formula, space group, system, theory, remark, electron effective mass [m_e], lab value
BiAsSe3, #160, -, r2SCAN+D3(BJ), -, 0.21, -
C6H4ClN3, #2, at 0.5 GPa, PBEsol+D3(BJ), doubtful, 3.74, -
Pb4Hf3O10, #139, -, mBJ, -, 0.48, -
PbS, #160, -, HISS, -, 0.88, PbS (Fm-3m): electron mass 0.1 m_e
Na2SrSe2, P-3m1, -, r²SCAN, -, 0.25, -
SnPb2TeO4Br2, Amm2, -, r²SCAN, -, 0.34, -
TiSHCl, #160, -, rVV10, -, 1.69, -
Lu2NiZnO6, #12, -, HSE06, -, 1.77, -
Cd6TiO8, #225, -, PBEsol, doubtful: the gap is so narrow that the bands may be inverted, 0.20, -
Al8PAs5Sb2, #160, under biaxial strain of -1% in the (11-20) plane, PBEsol, doubtful: the gap is so narrow that the bands may be inverted, 0.35, -
Sr2Nb2O7, #36, uniaxially strained by -1.6% along [001], PBEsol, -, 0.85, -
Pb4Zn2S3Te3, #156, at 3 GPa, r²SCAN, -, 0.74, -
rhombohedral ScCuO2, -, "+4.5% (11-20) biaxial strain, out-of-plane dimension fixed", PBEsol, -, 0.66, -
CaSnTeO6, #149, uniaxially strained by +3% along [1-100], HSE06, -, 0.41, -
HfZrPtSe6, #8, -, r2SCAN+rVV10, doubtful, 1.15, -
BaPbHf2O6, Pmm2, -, mBJ, -, 0.85, -
MgTiO3, #63, -, WC, -, 1.09, -
GeF4, #15, -, HSE06+D3, -, 0.73, -
LuSc3O6, #148, -, r²SCAN, -, 1.36, -
Al3N2As, #36, under biaxial strain of +2.25% in the (001) plane, TM, -, 0.33, -
CO2, #205, at 1 GPa, LDA, "doubtful: the pseudopotential, basis or grid may have caused an error", 4.95, -
FeN3O3Br, P63mc, at 3 GPa, r2SCAN+rVV10, doubtful, 4.55, -
chalcopyrite CuBSe2, I-42d, at 12 GPa, AM05, -, 0.40, -
Cs3Rb2CuBiSb, #160, at 4 GPa, r²SCAN, -, 0.45, -
C7Br9N, #43, -, HSE06+D3(BJ), doubtful, 3.17, -
Ag2GeS3, #9, -, PBEsol, doubtful: the gap is so narrow that the bands may be inverted, 0.08, -
C16H30Si2, #2, at 2 GPa, r2SCAN+D3(BJ), doubtful, 3.66, -
rock-salt MgSe, -, at 2 GPa, PBEsol, -, 0.29, -
Al2Ti2O7, #12, -, mBJ, -, 2.01, -
LaCu2BiO2Se2, #99, -, HSE06, -, 0.22, -
NaSnCl3, #8, -, PBEsol, -, 0.76, -
AgScSeTe, #160, -, LDA, doubtful: the gap is so narrow that the bands may be inverted, 1.23, -